Calculated properties

PBEsol gives MnInF6 [No. 166] a net magnetic moment μ of 0.29 Bohr magnetons per atom.
r²SCAN+D3(BJ) gives VPtSe3Te [No. 8] a net magnetic moment μ of 0.17 Bohr magnetons per atom.
r²SCAN+rVV10 predicts that CrAlF6 [No. 225] has a net magnetic moment μ of 0.38 Bohr magnetons per atom.
optPBE-vdW predicts that NiAlCl6 [No. 12] has a net magnetic moment μ of 0.12 Bohr magnetons per atom.
PBEsol+U predicts that MgMnMo2O8 [No. 3] (+0.5% biaxial strain parallel to (010)) has a net magnetic moment μ of 0.42 Bohr magnetons per atom.
PBEsol gives MnF3 [C2/c] (spins up-down-up-down) a net magnetic moment μ of 0.00 Bohr magnetons per atom.
HSE06 gives MnPt2Ni8 [No. 12] a net magnetic moment μ of 1.01 Bohr magnetons per atom.
PBEsol predicts that Eu2SiN2O2 [No. 164] (2 GPa) has a net magnetic moment μ of 1.71 Bohr magnetons per atom.